Calculated properties

1. gas-phase ion-pair formation e⁻ + AlMe2(PH3) → AlMe(PH3)⁺ + CH3⁻ + e⁻: B2GP-PLYP-D3(BJ)//ωB97X-D3(BJ) (remark: not checked against measurements) thermodynamic threshold (T = 0 K) 8.70 eV
2. the gas-phase dissociative ionization e⁻ + Si(GeH3)Cl3 → Si(GeH3)Cl2⁺ + Cl + 2 e⁻: r2SCAN-D4//ωB97X-D3(BJ) (remark: not checked against measurements) thermodynamic threshold (T = 0 K) 11.84 eV
3. the gas-phase dissociative electron attachment e⁻ + GaCl2(OSiH3) → GaCl(OSiH3)⁻ + Cl: CCSD(T)//ωB97X-D3(BJ) (remark: not checked against measurements) thermodynamic threshold (T = 0 K) 1.20 eV
4. the gas-phase dissociative electron attachment e⁻ + IrCp(thf) → IrCp⁻ + THF, thf: tetrahydrofuran: PBE0-D3(BJ)//ωB97X-D3(BJ) (remark: not checked against measurements; a ground state's spin is unsure) thermodynamic threshold (T = 0 K) 0.07 eV
5. the gas-phase ion-pair formation e⁻ + Sr(allyl)2 → Sr(allyl)⁺ + allyl⁻ + e⁻: PBE0-D3(BJ)//ωB97X-D3(BJ) (remark: not checked against measurements) thermodynamic threshold (T = 0 K) 6.87 eV
6. the gas-phase dissociative electron attachment e⁻ + TiCl4(PMe3) → TiCl3(PMe3)⁻ + Cl: r2SCAN-D4//ωB97X-D3(BJ) (remark: not checked against measurements) thermodynamic threshold (T = 0 K) 2.15 eV
7. the gas-phase dissociative ionization e⁻ + Si(iPr)F3 → Si(iPr)F2⁺ + F + 2 e⁻: B2GP-PLYP-D3(BJ)//ωB97X-D3(BJ) (remark: not checked against measurements) thermodynamic threshold (T = 0 K) 14.33 eV
8. ReI$_{2}$⁺ + I + 2e⁻ channel in electron ionization of gaseous ReI$_{3}$: PBE0-D3(BJ)//ωB97X-D3(BJ) (remark: not checked against measurements) thermodynamic threshold (T = 0 K) 10.55 eV
9. CF$_{2}$Br⁻ + Br dissociation channel of electron attachment to an isolated CF$_{2}$Br$_{2}$ molecule: PBE0-D3(BJ)//ωB97X-D3(BJ) (remark: not checked against measurements) thermodynamic threshold (T = 0 K) 0.61 eV
10. gas-phase dissociative electron attachment e⁻ + GaH(OMe)2 → Ga(OMe)2⁻ + H: ωB97M-V//ωB97X-D3(BJ) (remark: not checked against measurements) thermodynamic threshold (T = 0 K) 1.14 eV
11. electron-induced loss of a singly charged bromine cation from gas-phase MoOBr$_{4}$ leaving neutral MoOBr$_{3}$ and 2 free electrons: B2GP-PLYP-D3(BJ)//ωB97X-D3(BJ) (remark: not checked against measurements) thermodynamic threshold (T = 0 K) 13.29 eV
12. gas-phase ion-pair formation e⁻ + AlMe3(AsH3) → AlMe3⁻ + AsH3⁺ + e⁻: B2GP-PLYP-D3(BJ)//ωB97X-D3(BJ) (remark: not checked against measurements) thermodynamic threshold (T = 0 K) 10.14 eV
13. gas-phase dissociative ionization e⁻ + Nb(NtBu)Cl2 → NbCl2 + NtBu⁺ (rearranged) + 2 e⁻: r2SCAN-D4//ωB97X-D3(BJ) (remark: not checked against measurements) thermodynamic threshold (T = 0 K) 11.19 eV
14. the gas-phase dissociative ionization e⁻ + GaH2(NiPr2) → GaH2 + NiPr2⁺ (rearranged) + 2 e⁻: r2SCAN-D4//ωB97X-D3(BJ) (remark: not checked against measurements) thermodynamic threshold (T = 0 K) 8.41 eV
15. SbF$_{2}$⁺ + Cl + 2e⁻ channel in electron ionization of gaseous SbF$_{2}$Cl: B2GP-PLYP-D3(BJ)//ωB97X-D3(BJ) (remark: not checked against measurements) thermodynamic threshold (T = 0 K) 12.19 eV
16. gas-phase dissociative ionization e⁻ + MoCp2Br2 → MoCpBr2⁺ + Cp + 2 e⁻: PBE0-D3(BJ)//ωB97X-D3(BJ) (remark: not checked against measurements) thermodynamic threshold (T = 0 K) 9.73 eV
17. electron-induced cleavage of a free Se(SiH$_{3}$)$_{2}$ molecule into neutral Se(SiH$_{3}$), the SiH$_{3}$⁺ fragment ion and 2 outgoing electrons: B2GP-PLYP-D3(BJ)//ωB97X-D3(BJ) (remark: not checked against measurements) thermodynamic threshold (T = 0 K) 11.27 eV
18. electron-induced cleavage of a free SeCl(SH) molecule into neutral SeCl, the SH⁺ fragment ion and 2 outgoing electrons: B2GP-PLYP-D3(BJ)//ωB97X-D3(BJ) (remark: not checked against measurements) thermodynamic threshold (T = 0 K) 12.62 eV
19. gas-phase dissociative ionization e⁻ + n-C3F7 → C2F4 + CF3⁺ + 2 e⁻, parent molecule: heptafluoropropyl radical: r2SCAN-D4//ωB97X-D3(BJ) (remark: not checked against measurements) thermodynamic threshold (T = 0 K) 10.91 eV
20. the gas-phase dissociative electron attachment e⁻ + GeHBr → GeH + Br⁻: ωB97M-V//ωB97X-D3(BJ) (remark: not checked against measurements) thermodynamic threshold (T = 0 K) 0.14 eV
21. gas-phase dissociative ionization e⁻ + Hf(NMe2)(OH)3 → Hf(OH)3⁺ + NMe2 + 2 e⁻: PBE0-D3(BJ)//ωB97X-D3(BJ) (remark: not checked against measurements) thermodynamic threshold (T = 0 K) 10.23 eV
22. gas-phase dissociative ionization e⁻ + HfCl(OMe)3 → Hf(OMe)3⁺ + Cl + 2 e⁻: PBE0-D3(BJ)//ωB97X-D3(BJ) (remark: not checked against measurements) thermodynamic threshold (T = 0 K) 11.31 eV
23. gas-phase dissociative ionization e⁻ + InCl(NMe2) → In(NMe2) + Cl⁺ + 2 e⁻: r2SCAN-D4//ωB97X-D3(BJ) (remark: not checked against measurements) thermodynamic threshold (T = 0 K) 15.67 eV
24. gas-phase dissociative electron attachment e⁻ + ZrCl2(OiPr) → ZrCl(OiPr)⁻ + Cl: ωB97M-V//ωB97X-D3(BJ) (remark: not checked against measurements) thermodynamic threshold (T = 0 K) 4.29 eV
25. NbBr$_{2}$⁺ + O + 2e⁻ channel in electron ionization of gaseous NbOBr$_{2}$: PBE0-D3(BJ)//ωB97X-D3(BJ) (remark: not checked against measurements) thermodynamic threshold (T = 0 K) 15.01 eV
26. Co(CO)(NO)⁻ + PH$_{3}$ channel of dissociative attachment to Co(CO)(NO)(PH$_{3}$) in the gas phase: B2GP-PLYP-D3(BJ)//ωB97X-D3(BJ) (remark: not checked against measurements) thermodynamic threshold (T = 0 K) -0.06 eV
27. gas-phase dissociative electron attachment e⁻ + HfF(NMe2)3 → HfF(NMe2)2⁻ + NMe2: B2GP-PLYP-D3(BJ)//ωB97X-D3(BJ) (remark: not checked against measurements) thermodynamic threshold (T = 0 K) 3.77 eV
28. gas-phase ion-pair formation e⁻ + Ir(hfac) → Ir⁺ + hfac⁻ + e⁻, hfac: hexafluoroacetylacetonato: ωB97M-V//ωB97X-D3(BJ) (remark: not checked against measurements; includes a large, rough spin-orbit shift; a ground state's spin is unsure) thermodynamic threshold (T = 0 K) 8.21 eV
29. electron-induced ion-pair dissociation of gaseous SnH$_{2}$F into F⁻ and a weakly bound SnH$_{2}$⁺ complex: CCSD(T)//ωB97X-D3(BJ) (remark: not checked against measurements) thermodynamic threshold (T = 0 K) 8.26 eV
30. ion-pair process e⁻ + InCl$_{3}$(AsH$_{3}$) → [InCl$_{3}$]⁻ + [AsH$_{3}$]⁺ + e⁻ (gas phase): ωB97M-V//ωB97X-D3(BJ) (remark: not checked against measurements) thermodynamic threshold (T = 0 K) 7.85 eV
31. the gas-phase dissociative ionization e⁻ + CClBr2 → CClBr + Br⁺ + 2 e⁻: CCSD(T)//ωB97X-D3(BJ) (remark: not checked against measurements) thermodynamic threshold (T = 0 K) 13.84 eV
32. electron-induced loss of a singly charged iodine cation from gas-phase SiFBr$_{2}$I leaving neutral SiFBr$_{2}$ and 2 free electrons: PBE0-D3(BJ)//ωB97X-D3(BJ) (remark: not checked against measurements) thermodynamic threshold (T = 0 K) 13.43 eV